Simulation summary

Compound & Functional & Remark & Formation energy (against CH4(g), H2O(g) and H2(g)) [eV] \\
\hline
CH3C(CH)OH adsorbed at the Ru/Si-terminated (110) face of CsCl-type RuSi & optB88-vdW//rev-vdW-DF2 & the same calculation in rev-vdW-DF2 missed its lab check & 3.05 \\